Crystal & Space group & Case & Theory & Calculated bandgap energy [eV] \\
\hline
HfZrGeSiO$_{8}$ & I$\bar{4}$, #82 & - & DFT-PBE & 4.18 \\
KO3Br & - & (11-20) film, about 12 Å thick, with Se for the outermost O & PBE0@PBE & 4.18 \\